compound	symmetry	system	functional	remark	result
Ti substituting for W at the (211) twin boundary in C11b WSi2	-	one solute atom per 0.85 nm²	r²SCAN	not checked against measurements	solute segregation energy to the energetically preferred site from a substitutional site in bulk WSi₂ (negative if bound) -0.43 eV
O-O-bond-conserving cleavage of the Si-N bond of Si(NH₂)F₂-NHSiH₃ by anionic HO₂⁻ in water (cluster model of silicon nitride)	-	1 M etchant, 3 more waters treated explicitly, associative channel	ωB97M-V/SMD//B3LYP-D4	this method missed its lab check; ωB97M-V's Si-N barriers are far below those from measured etch rates	Δ‡G at 25 °C (greatest increase from the reactants or any preceding local minimum) 36.3 kJ/mol; log10 of the pseudo-first-order Eyring rate constant per bond in s⁻¹ at 25 °C and 1 mol/L etchant 6.4
Σ9 (221) twin boundary in B20 CoSi	-	-	LDA + Landauer transport	the same calculation in r2SCAN missed its lab check on pure metals' clean boundaries; sensitive to the cell, as the crystal has few channels; its magnetic state is unsure	spin-up channel area-specific resistance 50.8 fΩ m²; AR_↓ 50.8 fΩ m²
the reaction Al(iPr-amd)(CH3)* → Al(iPr-amd)* + CH3* on Al-terminated Ni2Al3(10-11)	-	iPr-amd: N,N'-diisopropylacetamidinate	harmonic transition-state theory on optB88-vdW//rev-vdW-DF2	the same calculation in rev-vdW-DF2 missed its lab check on barriers; a much lower path may exist	base-10 logarithm of the forward reaction rate constant in s⁻¹ at 200 °C 2.2; base-10 logarithm of the forward reaction rate constant in s⁻¹ at 300 °C 4.5; base-10 logarithm of the forward reaction rate constant in s⁻¹ at 400 °C 6.2; log10 of the reverse reaction rate per site in s⁻¹ at unit coverages and 300 °C 6.8
adsorption structure of H₂Se on bare, non-hydroxylated m-HfO₂(-111)	-	coverage 0.76 per nm², reacted: split into SeH (on Hf) and H (on O), 1 Se-H bond opened	r²SCAN+rVV10	not checked against measurements; other products may be lower	reactive adsorption energy E_ads vs. gas-phase adsorbate (more negative = stronger binding) -1.97 eV
a-Ga-Zn-O (cation ratio Ga:Zn = 2:1)	-	Ga atom (bonded to 4 O; 2.13 Å from the defect) at an O vacancy (charge +2; the missing O was bonded to 2 Ga and 1 Zn; nearest metals Zn at 1.8 Å, Ga at 2.1 Å, Ga at 2.6 Å, Zn at 3.0 Å and Ga at 3.3 Å)	HSE06 on r²SCAN geometries	such values missed their lab check; a learned potential made the glass	⁷¹Ga NMR quadrupolar coupling parameter C_Q 18.0 MHz
HF₂⁻-induced splitting of Si(OSiH₃)F₂-OSiH₃ (SiO₂ model cluster) at its Si–O bond under aqueous conditions	-	1 explicit waters beyond the reactants, c(etchant) = 1 mol/L, associative	DLPNO-CCSD(T)/CBS//B3LYP-D4 plus ωB97M-V/SMD solvation	this method missed its lab check; with so few waters the barrier may be far off	Δ‡G at 25 °C (greatest increase from the reactants or any preceding local minimum) 48.6 kJ/mol; log10 of the pseudo-first-order Eyring rate constant per bond in s⁻¹ at 25 °C and 1 mol/L etchant 4.3
hydroxylated α-Al₂O₃(0001) (15.3 bridging OH/nm²)	-	band of the symmetric Ru-C stretch of C bonded to O and Ru (mixed with the symmetric Ru-C stretch of C bonded to three C and Ru; skeletal bend at C bonded to three C and Ru; one mode per cell) at the reacting site after the step Ru(dmbd)(CO)3 → Ru(dmbd)(CO)2* + CO (dmbd = 2,3-dimethylbutadiene), 1.4 nm² per periodic cell	r²SCAN+rVV10	not checked against measurements; the product may have lower forms	out-of-plane IR intensity per cell 0.1 km/mol
amorphous In-Ga-Zn oxide (In:Ga:Zn = 3:1:2)	-	O atom (neighbours Zn at 1.98 Å (which has 4 O), Ga at 2.01 Å (5 O), In at 2.14 Å (5 O), In at 2.37 Å (4 O); 2.31 Å from the defect) at an O vacancy with one H 4.0 Å away (charge -1; as H on metal; the missing O was bonded to 2 In and 2 Zn; the metals nearest to the vacant site are In at 1.3 Å, In at 1.7 Å, In at 2.8 Å, Zn at 3.8 Å and Ga at 3.8 Å)	LAK ΔSCF on r²SCAN geometries	not checked against measurements; a learned potential made the glass; metals trap two of the electrons, and in HSE06 such forms are almost never as stable as charge +1; without the cell's charged background, about 0.2 eV higher per unit of positive charge	O 1s core-level shift (CLS) from the mean O binding energy in the pristine film -0.91 eV
amorphous InGaZnO_x (In/Ga/Zn molar ratio 3/2/1)	-	Zn atom (bonded to 5 O; 3.85 Å from the defect) at an O vacancy holding two H (charge +2; as one H on metal and a hydroxyl; the missing O was bonded to 2 In and 1 Ga; nearest metals In at 2.0 Å, In at 2.1 Å, Ga at 2.8 Å, Ga at 3.0 Å and Ga at 3.4 Å)	LAK on r²SCAN geometries	such values missed their lab check; a learned potential made the glass	nuclear quadrupole coupling constant C_Q of ⁶⁷Zn 21.9 MHz
sphalerite (ZnS)	-	Bᵢ	HSE06	a lower state may be missing; the host's gap may be too narrow; this method missed its lab check	(3+/+) thermodynamic transition level above the valence band edge 1.39 eV; (3+/+) thermodynamic transition level below the conduction band edge 1.98 eV; (+/0) thermodynamic transition level above the valence band edge 2.22 eV; (+/0) thermodynamic transition level below the conduction band edge 1.16 eV; (0/−) thermodynamic transition level above the valence band edge 2.84 eV; (0/−) thermodynamic transition level below the conduction band edge 0.54 eV
neutral-O-loss channel of dissociative electron attachment to gaseous WOCl₄(py), giving WCl₄(py)⁻	-	py: pyridine	r²SCAN-D4//ωB97X-D3(BJ)	not checked against measurements	thermochemical onset at 0 K 4.12 eV
gas-phase reaction CoCp2 + Si(NH2)4 → Co(NH2)Cp + Si(NH2)3(cyclo[CHCHCHCHCH])	-	second reactant: a molecular model of an amino group; surface modeled: silicon nitride	r²SCAN-D4//ωB97X-D3(BJ)	not checked against measurements; the saddle lies below the separated products; another of the model's groups binds in the highest saddle, which may lie too low	ΔH‡ for the quartet channel at T = 298 K referenced to the isolated reactants 158.8 kJ/mol
Al2 Mg1 O4	Fd-3m	spinel structure, tensile strain along [111], other stress components free to relax	r²SCAN	-	dilatation at 15% applied strain in tension 11.3 %; dilatation at 17.5% applied strain in tension 14.0 %; dilatation at 20% applied strain in tension 17.0 %; dilatation at 22.5% applied strain in tension 19.9 %; dilatation at 25% applied strain in tension 23.0 %
(0001)-oriented β-Si₃N₄ with 6.0 NH₂ and 6.0 NH surface species per nm²	-	band of the bend of NH bonded to two Si (the higher in wavenumber of 2 such; 3 modes per cell) at the reacting site before the step N-H* + HfBr4 → N-HfBr3* + HBr, 1.5 nm² per periodic cell	PBEsol	not checked against measurements	out-of-plane IR intensity per cell 30 km/mol
FE Hf₀.₅Zr₀.₅O₂(111) (Pca2_1) between (111)-oriented iridium plates with no voltage across them	-	6 cation planes thick, ordered alloy, fcc Ir strained to fit the film, abrupt single-domain model, polarization counted from cubic fluorite, with 1/2 N added for each outermost cation at its top interface, polarized away from the top interface	LDA on r²SCAN+rVV10 geometries	not checked against measurements; includes any change in the interface's reconstruction	energy change on adding nitrogen to the stoichiometric interface from N₂ at 0 K, no correction applied 0.01 eV per N added
amorphous InGaZnO_x (In/Ga/Zn molar ratio 2/3/1)	-	Ga atom (bonded to 5 O; 3.76 Å from the defect) at an O vacancy holding one H (charge -1; as H on metal; the missing O was bonded to 1 In, 2 Ga and 1 Zn; nearest metals Zn at 1.6 Å, Ga at 2.0 Å, Ga at 2.1 Å, In at 2.5 Å and Ga at 2.9 Å)	r²SCAN	not checked against measurements; a learned potential made the glass; it may ionize in a larger cell; metals trap two of the electrons, and in HSE06 such forms are almost never as stable as charge +1; without the cell's charged background, about 0.2 eV higher per unit of positive charge; with the core hole its sign may differ	initial-state Ga 1s core-level shift (CLS) from the mean Ga binding energy in the defect-free film -0.06 eV; initial-state Ga 1s core-level shift (CLS) from the same atom's binding energy in the pristine structure 0.02 eV
uncovered (111) face of rhodium	-	band of the antisymmetric C-H stretch of CH3 bonded to Al and Rh (2 modes per cell) at the reacting site before the step Cl* + AlMe2* → AlMe2Cl (earlier: AlMe2Cl monomer dissociates at its bond to Cl), 1.0 nm² per periodic cell	rev-vdW-DF2	not checked against measurements	out-of-plane IR intensity per cell 0.0 km/mol
gaseous SiH2(OMe)	-	name: dihydrido(methoxo)silicon	binary-encounter-Bethe (BEB) theory on G0W0 levels//ωB97X-D3(BJ)	not checked against measurements	total electron impact ionisation cross-section at 70 eV 8.82 Å²; total electron impact ionisation cross-section at 100 eV 8.54 Å²; total electron impact ionisation cross-section at 200 eV 6.73 Å²; total electron impact ionisation cross-section at 500 eV 3.93 Å²; total electron impact ionisation cross-section at 1000 eV 2.37 Å²
reaction Ni(CH2CHCH2)(Cp)* → Ni(cyclo[CCHCHCHCH])(CH2CHCH2)* + H* on Al/Ni-terminated NiAl(110) precovered with 3.0 (Cp) per nm²	-	slab cell with a surface area of 1.64 nm²	rev-vdW-DF2	-	C-H separation at the saddle point for the dissociating bond 1.58 angstrom; imaginary frequency of the transition state (magnitude, rigid slab) 1007 cm^-1; Bader charge on the adsorbate in the transition state (net) -0.36 e; zero-point energy correction to the forward activation energy -0.17 eV
transition state of neutral hydrolysis of the Al-N bond in Al(OH)₂(H₂O)-NH₂ (AlN cluster) in aqueous solution	-	3 further explicit waters, in pure water, hydrolysis; at this point: Al-N breaks	ωB97M-V/SMD//B3LYP-D4	-	Wiberg bond index (WBI) for the Al-N bond to the departing group 0.10; charge of the central Al in Knizia's intrinsic atomic orbital scheme 1.52 e; IAO partial charge of the leaving nitrogen atom -0.84 e
TiSi₂O₆ glass	-	one HCl molecule, at one cell's bottleneck, in a ring of 1 Ti, 7 Si and 8 O atoms, centred 1.75 Å from the nearest atom of the undisturbed glass, closest contact H to O 1.73 Å	r²SCAN on r²SCAN+rVV10 geometries	not checked against measurements; a learned potential made the glass; for the intact gas, which may also react with the glass	permeation activation energy E_P (maximum along the most favorable pathway through the glass, measured from the free gas) 1.55 eV; percolation barrier for diffusion through the glass, measured from the deepest site 1.84 eV
Si1 Ti1	Pnma	Cdᵢ	RPBE on r²SCAN geometries	not checked against measurements; it pushes an atom of Si off its site	E_sol(Cd) vs. bulk Cd 5.57 eV
a-Ga-Zn-O (cation ratio Ga:Zn = 5:1)	-	O atom (bonded to 4 Ga; to 3 Ga without the defect; 3.12 Å from the defect) at an O vacancy (charge +2; the missing O was bonded to 3 Ga; nearest metals Ga at 1.8 Å, Ga at 2.4 Å, Ga at 2.6 Å, Ga at 2.9 Å and Ga at 3.3 Å)	LAK on r²SCAN geometries	such values missed their lab check; a learned potential made the glass; includes a lasting rearrangement of the glass; the sign means little, as η is near 1	nuclear quadrupole coupling constant C_Q of ¹⁷O 1.28 MHz
the aqueous half-reaction [Cu(C10H8N2)(H2O)4]²⁺ + e⁻ ⇌ [Cu(C10H8N2)(H2O)2]⁺ + 2 H2O	-	ligand, in any protonation state: 2,2′-bipyridine	PBE0-D3(BJ)/SMD//B3LYP-D4 with 12 explicit outer waters	the method's mean absolute error on like measurements is 0.19 V	standard reduction potential E° versus the standard hydrogen electrode 0.06 V
MoSi2	I4/mmm	Mn migration by the vacancy mechanism, on Mo's site, paired with a vacancy of Mo	RPBE on r²SCAN geometries	-	magnetic moment of Mn at the transition state 0 μ_B
lone N ad-atom directly on RuO₂(110), with no layer in between	-	-	transition-state theory on r²SCAN+rVV10 with rev-vdW-DF2's prefactor	this method missed its lab check on barriers; the adatom is metastable, as it's lower once it enters or rearranges the surface; the slab's magnetism may be an artefact	hop frequency per pathway in the second easiest direction at 25 °C 1.9e-16 s⁻¹; hop frequency per pathway in the second easiest direction at 100 °C 9.5e-11 s⁻¹; hop frequency per pathway in the second easiest direction at 250 °C 0.00030 s⁻¹; hop frequency per pathway in the second easiest direction at 400 °C 1.2 s⁻¹
[Fe(C₂H₄NO₂)(OH)(H₂O)₃] (solvent: water)	-	octahedral, quintet, ligand bound by 1 amine N and 1 carboxyl O; ligand, in any protonation state: glycinate	ωB97M-V/SMD//B3LYP-D4 with 12 explicit outer waters	-	total IAO charge on the outer water molecules -0.05 e
Si₂H₆(ads) on C54-TiSi₂(111) (Si-term., 15.4 F/nm² preadsorbed)	-	slab cell with a surface area of 1.36 nm²	r²SCAN+rVV10//rev-vdW-DF2	the same calculation in rev-vdW-DF2 missed its lab check on clean surfaces; the surface itself rearranges; the layer rearranges into a lower form than its reference; it may split as it lands; an adsorbed state may be short-lived; the layer has a lower arrangement that the search missed; may include a further rebuilding of the surface; it binds differently on the clean surface	adsorption energy relative to that on the clean surface (positive = destabilized) 0.30 eV
Au/Cu(110) (single adatom, 3% biaxial tensile strain)	-	-	PBEsol	not checked against measurements	adatom migration barrier for hopping in the most favourable direction 0.382 eV; second-lowest directional hopping barrier for surface diffusion 1.209 eV; E_a for exchange with a surface atom 0.417 eV
amorphous In-Ga oxide (In:Ga = 2:1)	-	O atom (neighbours Ga at 2.03 Å (which has 5 O), In at 2.08 Å (4 O), In at 2.14 Å (6 O); 2.39 Å from the defect) at an O vacancy (charge +2; the missing O was bonded to 4 In; nearest metals In at 2.2 Å, In at 2.4 Å, In at 2.6 Å, In at 2.7 Å and In at 3.5 Å), 1 eV broadening, energy scale calibrated to ZnO's measured peak	r²SCAN with half a core hole	such values missed their lab check; a learned potential made the glass	oxygen K-edge XAS onset (0.25 Mb cross-section threshold) 530.73 eV; intensity-weighted mean energy of the O K-edge absorption (528–548 eV) 538.72 eV; O K-edge XAS peak position (1st of 4 peaks) 532.2 eV; O K-edge absorption peak energy (2nd of 4 peaks) 533.7 eV; energy of the 3rd of 4 peaks in the O K-edge XAS spectrum 541.1 eV; O K-edge XAS peak position (4th of 4 peaks) 543.8 eV
MgO	Fm-3m	Ni on Mg's site, charge -1, spin 1/2, about D2h symmetry, nucleus: O with 5 Mg at 2.05 to 2.09 Å and 1 Ni at 2.15 Å, 2.15 Å from the atom with the most spin, mean of 2 alike	HSE06	-	isotropic ¹⁷O hyperfine constant A_iso -25.7 MHz; ¹⁷O dipolar hyperfine coupling T (A∥ = a_iso + 2T) -4.10 MHz; eQV_zz/h at the ¹⁷O nucleus -0.90 MHz; EFG asymmetry parameter η 0.02; ∫(ρ↑ − ρ↓) dV over the atom's Voronoi cell 0.019 electrons; spin-up minus spin-down s occupation in the atom's PAW sphere 0.003 electrons